With HISS, we obtain for an ultrathin sheet of Re₂SSe₃ in P1̄, No. 2 (layer count 2) an ionization energy of 6.0 eV.
Calculations on the (010) surface of Ga2AlAsSe3 in Cm (7.7 Å film) with r2SCAN (remark: doubtful: the cells may differ in a second way, such as a distortion that only some of them made, so their differences needn't come from the stated change) yield a calculated smallest direct gap of 2.162 eV.
Calculations on ScInSi2O7 in C2 with LDA (remark: doubtful: it includes the strain energy of another functional's geometry) yield an energy of mixing from In2Si2O7 and Sc2Si2O7 in the C2/m structure of 2.106 meV/atom.
Calculations on Zr₄SnC₂Sb in Amm2, No. 38 with PBEsol yield a density of states within about 0.4 eV of the Fermi level of 0.427 states/eV per atom.
Calculations on Cu₂HgSiTe₄ in Pmn2₁, No. 31 with r2SCAN yield a volume of 28 Å³ per atom.
Calculations on ZrPt₇Si₂(100) surface in I4/mmm, No. 139 (7.9 Å thick layer) with r2SCAN+rVV10 yield a density of states within about 0.2 eV of the Fermi level of 0.407 states/eV per atom.
With HSE12, we obtain for Pd₂NiAu(110) surface in P4/mmm, No. 123 (7.9 Å thick layer) (remark: doubtful: the cells may be in different spin or electronic states, so their differences needn't come from the stated change) a magnetic moment of 0.5 μB per atom.
Calculations on Cd₂OSe(100) surface in Cmc2₁, No. 36 (7.5 Å thick layer) with LDA yield an electron affinity of 4.8 eV.